[HISS + one-dimensional multiphonon theory with HSE06 coupling] rutile stannic oxide (P42/mnm, #136), Mg incorporated on the Sn sublattice (MgSn), spin magnetic moments of 1 and 0 μB in charge states -1 and -2, respectively (remark: from an extrapolated curve; near or past the s-wave limit, so it only shows fast capture; such values missed their lab check badly, and real capture can be far faster): direct nonradiative multiphonon hole capture cross section at T = 300 K, initial charge state -2 = 8.5e-13 cm²
[RPBE//r²SCAN+rVV10] fluorinated m-ZrO2(-111) with 18.0 F/nm², reaction Zr* + 4 F* + 2 Hhfac(g) → Zr vacancy + ZrF2(hfac)2(g) + 2 HF(g) at a top Zr atom (originally bonded to 6 F; already out on the surface, 6.4 Å from its lattice site), 1.33 nm² supercell with the surface rebuilt (remark: r2SCAN+rVV10 missed its lab check on which materials etch; the last uptake includes an O atom's return to its site; the surface has many rebuilt forms, and lower ones may exist; the surface is metastable, as it has a lower form): overall reaction energy per atom removed = 1.32 eV
[r²SCAN] fluorinated wurtzite ZnO(0001), with 5.6 bridging F per nm², recoil ejection of F from the surface, primary knock-on atom F, 0.01 Å deeper than the outermost atom, 3 F–Zn bonds to the slab, directed along the normal toward vacuum, 1.08 nm² cell, 0 K (remark: not checked against measurements; not converged with the k-mesh): rigid dissociation energy for loss of neutral F (no atoms relaxed) = 5.42 eV
[HSE] theta-Al2O3 (C2/m), N on O's site next to N on O's site, charge +1, spin 1/2, on the O site with 3 Al at a mean 1.79 Å and the O site with 3 Al at a mean 1.79 Å, about C2h symmetry, nucleus: Al with 5 O at 1.85 to 2.00 Å and 1 N at 2.04 Å, 2.04 Å from the atom with the most spin, mean of 2 alike (remark: this charge is never the stable one): quadrupole coupling constant CQ(²⁷Al) = 2.62 MHz, quadrupolar asymmetry parameter ηQ = 0.13, Voronoi spin population of the atom = -0.002 electrons, integrated s spin density inside the atomic PAW sphere = -0.001 electrons, p-orbital spin population in the atom's PAW sphere = -0.002 electrons
[optB88-vdW//rev-vdW-DF2] the reaction NH3* + I* → NH2* + HI* on Al-terminated NiAl(100) (remark: the same calculation in rev-vdW-DF2 missed its lab check; no saddle, and the path may rise further): barrier along the proposed path, relative to the separately adsorbed reactants = 1.95 eV
[HSE] m-hafnia, C–Si complex (CO–SiHf), O sublattice position coordinated by 4 Hf atoms, mean separation 2.20 Å, total spin magnetization 1 μB (charge state +1), 0 μB (charge state 0) (remark: it has rearranged away from the named sites; one charge is never the lowest (negative U); the host also self-traps holes; such values missed their lab check): PL band width W(0 K) for hole capture by the 0 state = 0.54 eV
[LAK on r²SCAN geometries] amorphous Ga-Zn oxide (Ga:Zn = 5:1), Ga atom (bonded to 4 O; 3.95 Å from the defect) at interstitial H (charge -1; as a hydroxyl; nearest metals Ga at 2.2 Å, Zn at 2.5 Å, Ga at 2.5 Å, Ga at 2.7 Å and Ga at 3.1 Å) (remark: such values missed their lab check; a learned potential made the glass; metals trap two of the electrons; includes a lasting rearrangement of the glass): ⁷¹Ga C_Q = -20.7 MHz
[HSE06 + transition-state theory with r²SCAN prefactors] V_O(2H) in amorphous InGaZnO4 obtained with a 3 K/ps quench, site-averaged (remark: a learned potential made the glass; not checked against measurements; in r2SCAN it would probably ionise first at some sites): common logarithm of the jump frequency in s⁻¹ for the lowest-barrier H migration step among metal cations, charge state 0, at 100 °C = 3.8
[r²SCAN ΔSCF] amorphous In-Zn oxide (In:Zn = 1:2), In atom (with a share of the trapped electrons; neighbours O at 2.13, 2.14 and 2.16 Å; nearest metal Zn at 2.72 Å; 1.57 Å from the defect) at an O vacancy with one H 2.5 Å away (charge -1; as H on metal; the missing O was bonded to 1 In and 3 Zn; the metals nearest to the vacant site are In at 1.6 Å, Zn at 1.8 Å, Zn at 1.8 Å, Zn at 2.1 Å and In at 3.4 Å) (remark: not checked against measurements; a learned potential made the glass; it may ionize in a larger cell; metals trap two of the electrons, and in HSE06 such forms are almost never as stable as charge +1; without the cell's charged background, about 0.2 eV higher per unit of positive charge): EB(In 3d) − ⟨EB(In 3d, defect-free film)⟩ = -0.23 eV
[GGA-PBEsol] a single Ir adatom at an A step (with a square microfacet), with Ni in every second site of its edge, of Ir(111) (remark: the same calculation in r2SCAN+rVV10 missed its lab check on barriers; the adatom is metastable, as it's lower once it enters or rearranges the surface; the added element's arrangement is assumed): descent saddle-point energy for the exchange mechanism, relative to the upper-edge adsorption site = 0.306 eV, Ehrlich–Schwöbel barrier via atomic exchange (saddle-point energy at the step minus that on the terrace) = -0.304 eV
[RPBE + defect scattering theory] Cu2Al3 (P-3m1), interstitial O, having pushed one Cu off its site (remark: not checked against measurements; less reliable, as a host atom has left its site; another form has nearly the same energy): orientationally averaged specific residual resistivity (dilute limit) = 21.5 μΩ cm per at.%
[binary-encounter-Bethe (BEB) theory on G0W0 levels//ωB97X-D3(BJ)] gaseous TaO(OH)2, name: dihydroxooxotantalum (remark: not checked against measurements): peak total electron-impact ionisation cross-section = 10.5 Å², electron impact energy at maximum σ_ion = 86 eV
[r²SCAN+rVV10] one Br atom on free-standing graphene with a V6 pore whose 6 edge carbons are each capped by one H, permeation TS (remark: the spin state depends on the k-mesh): net magnetic moment = 0.96 μB
[GGA-PBEsol] F diffusion along the coherent interface of W(001) with TiN(001), near-coincidence 1:1 cell, rotated through 0°, TiN layer under 5.9% and 5.9% in-plane strain (remark: the same calculation in r2SCAN missed its lab check; an idealized interface; metastable, as the host can rebuild around the defect): energy of interstitial F above the most favourable F configuration there = 0.00 eV
[r²SCAN+rVV10//rev-vdW-DF2] reaction 7 Al(CH3CH(CH2)CH3)3(g) + ZrCl4(g) → ZrAl3(s) + 4 Al(CH3CH(CH2)CH3)2Cl(g) + 13 CH3C(CH2)CH3(g) + 13/2 H2(g) (remark: this method missed its lab check, putting depositions too far uphill): reaction energy without zero-point or thermal corrections = 8.90 eV, Gibbs reaction energy at 200 °C, all gases at 1 bar each = -3.95 eV, Gibbs reaction energy at 300 °C, all gases at 1 bar each = -6.24 eV, Gibbs reaction energy at 400 °C, all gases at 1 bar each = -8.54 eV
[PBE0-D3(BJ)//ωB97X-D3(BJ)] gas-phase dissociative electron attachment e⁻ + Hf(SiH3)(NMe2)3 → Hf(NMe2)3⁻ + SiH3 (remark: not checked against measurements): 0 K thermochemical threshold energy = 2.96 eV
[r²SCAN] ZrC (Fm-3m), added Rh atom, having taken the site of one C, which it pushed off: net Bader charge of rhodium = -1.11 e, local magnetic moment on Rh = 0 μB, relaxation volume ΔV_rel = 20.6 Å³, closest Rh-C contact = 2.10 Å, closest Rh-Zr contact = 2.54 Å
[HSE] silicon, N–O complex (N_i–O_i), spin magnetic moments of 0 and 1 μB in charge states +1 and 0, respectively (remark: one charge is never the lowest (negative U); one vibration describes it poorly; such values missed their lab check): SHR in charge state +1, from the geometry of charge state 0 = 16, effective phonon energy at charge +1, +1/0 configuration coordinate = 49 meV, effective phonon energy at charge 0, +1/0 configuration coordinate = 23 meV, PL band width W(0 K) for hole capture by the 0 state = 0.13 eV
[optB86b-vdW on r²SCAN geometries] WSi2 (I4/mmm), Rh on W's site (remark: not checked against measurements; may not be converged with the cell's size): Rh impurity formation energy, referenced to bulk Rh and bulk W = 0.80 eV
[r²SCAN] Si3Ge (P-4m2) with Tl on 4.17% of the Si sites (1.5×10²¹ cm⁻³), ordered alloy, periodic array of neutral dopants, site beside 2 Si and 2 Ge, at the undoped r2SCAN lattice, site symmetry mm2, no spin-orbit coupling (remark: not checked against measurements; another form is close in energy, and other methods may prefer it): VBM position above EF in the charged, jellium-compensated undoped cell with the same hole count = 0.428 eV
[optB88-vdW//rev-vdW-DF2] the reaction Mo(PhEt)2* → Mo(PhEt)* + PhEt* on Mo(110) precovered with 4.6 O per nm², 1.75 nm² cell, PhEt: ethylbenzene (remark: the same calculation in rev-vdW-DF2 missed its lab check on clean surfaces' barriers; the path may rise further; only an estimate, as no saddle converged): forward activation barrier from the adsorbed reactant = 0.90 eV
[LAK on r²SCAN geometries] amorphous In2O3, O atom (bonded to 3 In; 2.80 Å from the defect) at interstitial H (charge -1; as a hydroxyl; nearest metals In at 2.6 Å, In at 2.7 Å, In at 2.7 Å, In at 2.9 Å and In at 3.5 Å) (remark: such values missed their lab check; a learned potential made the glass; it may ionize in a larger cell; metals trap two of the electrons, and in HSE06 such forms are almost never as stable as charge +1; includes a lasting rearrangement of the glass): electric quadrupole coupling constant C_Q of the O-17 nucleus = -4.07 MHz
[HSE] wurtzite GaN (P63mc), Mn on Ga's site next to a vacancy of Ga, charge 0, spin 5/2, about Cs symmetry, nucleus: Ga with 4 N at 1.92 to 1.95 Å, 5.54 Å from the atom with the most spin, mean of 2 alike (remark: may be spin-contaminated; the isotropic part lacks core polarization): smallest-magnitude principal value of the ⁶⁹Ga hyperfine tensor = -20.1 MHz, ⁶⁹Ga principal hyperfine coupling constant (second largest in magnitude) = -20.3 MHz, gallium-69 hyperfine parameter along the principal axis of strongest coupling = -20.7 MHz
[PBEsol ΔSCF on r²SCAN geometries] rutile titania (P42/mnm, #136), Ga–H complex (Ga_Ti–H_i), charge 0, atom: Ti with 6 O at 1.85 to 2.13 Å and 1 H at 2.37 Å, 2.4 Å from the defect (remark: such values missed their lab check, which had only other elements): Ti 2p core-level shift (CLS) referenced to the ideal bulk crystal = -0.14 eV
[r²SCAN+rVV10] GaAs(110) passivated with one OH group on every outermost Ga and one H atom on every outermost As, band of the rock of CH3 bonded to Si (the highest in wavenumber of 3 such; 3 modes per cell) at the reacting site after the step O-H* + SiMe3(NMe2) → O-SiMe3* + HNMe2, 1.4 nm² per periodic cell (remark: the product may have lower forms): intensity-weighted harmonic frequency ΣI_iω_i/ΣI_i = 854 cm^-1, harmonic wavenumber with deuterium substituted for hydrogen = 728 cm^-1
[r²SCAN+rVV10] bare W(110) surface, band of the symmetric W-O stretch of O bonded to C and two W (mixed with the Mo-C stretch of C bonded to Mo and O; 2 modes per cell) at the reacting site after the step Mo(CO)6 → Mo(CO)5* + CO*, 1.1 nm² per periodic cell (remark: not checked against measurements; the product may have lower forms): out-of-plane IR intensity per cell = 3.0 km/mol
[harmonic transition-state theory on rev-vdW-DF2] the reaction Al(CH3CH(CH2)CH3)I* → Al(CH3CH(CH2)CH3)* + I* on Al/Cu-terminated θ-CuAl2(101) (remark: this method missed its lab check on barriers): log10(kf/s⁻¹) at 200 °C = 9.3, log10(kf/s⁻¹) at 300 °C = 9.9, log10(kf/s⁻¹) at 400 °C = 10.3, log10 of the reverse rate constant in s⁻¹ at 300 °C, per site at unit coverages = 9.0
[r²SCAN on r²SCAN+rVV10 geometries] α-cristobalite SiO2(101) surface with 2.4 OSi(CH3)3 and 2.4 OH groups per nm², reacted C2H2 (turned into C3H5 (with CH3 from the slab, on Si)), areal coverage of 0.61 per square nanometer (remark: one of several forms of this termination; other products may be lower): adsorbate-induced VL shift vs. the surface before adsorption = 0.04 eV
[r²SCAN+rVV10] an S vacancy with added F near the interface of h-BN on monolayer MoS2, 1.5 Å into the monolayer MoS2 from interface 1 (remark: one site in one model; the defect moves or rebonds away from this site; includes a wider rearrangement of the stack; not checked against measurements): reaction energy for passivation exchanging atoms with gas-phase F2, Fermi level at mid-gap of monolayer MoS2, exothermic negative = -3.85 eV, passivation reaction energy (negative if exothermic) from HF, releasing 1/2 H2 (Fermi level at mid-gap of monolayer MoS2) = -1.03 eV
[r²SCAN+rVV10] a shorted capacitor of tetragonal (P4mm) BaTiO3 (001) on SrO-ended SrRuO3(001) and under SrO-ended SrVO3(001), 17 cation planes thick, ending in TiO2, cubic perovskite SrRuO3 and cubic perovskite SrVO3 strained to fit the film, abrupt single-domain model, polarized away from the top interface, planes counted from the interface that the polarization points away from (remark: not checked against measurements): average Bader charge of the cations in cation plane 13 = 2.30 e, average Bader charge of the cations in cation plane 14 = 1.56 e, average Bader charge of the cations in cation plane 15 = 2.29 e, average Bader charge of the cations in cation plane 16 = 1.56 e, average Bader charge of the cations in cation plane 17 = 2.28 e
[harmonic transition-state theory on r²SCAN+rVV10//rev-vdW-DF2] HCOOH* → HCO* + OH* on CH2CHCH2/Rh(211) (CH2CHCH2 precoverage = 2.8 nm⁻²), slab cell with a surface area of 1.07 nm² (remark: the same calculation in rev-vdW-DF2 missed its lab check on clean surfaces' barriers; the layer rearranges into a higher form than its reference, and a lower one may exist; any barrier to entering the layer is left out; the slab's lower magnetic state isn't used): log10 of the unblocked reaction probability per gas-surface encounter at 300 °C (no blocking by the layer) = -2.0
[G0W0@ωB97X-D3(BJ)//ωB97X-D3(BJ)] gaseous TeO2(OH)2, name: dihydroxodioxotellurium (remark: not checked against measurements): vertical ionization energy from occupied level 2 (counted from the HOMO, degenerate levels as one) = 12.4 eV, vertical ionization energy from occupied level 3 (counted from the HOMO, degenerate levels as one) = 13.5 eV, vertical ionization energy from occupied level 4 (counted from the HOMO, degenerate levels as one) = 14.1 eV, vertical ionization energy from occupied level 5 (counted from the HOMO, degenerate levels as one) = 15.4 eV, vertical ionization energy from occupied level 6 (counted from the HOMO, degenerate levels as one) = 16.0 eV, vertical ionization energy from occupied level 7 (counted from the HOMO, degenerate levels as one) = 17.3 eV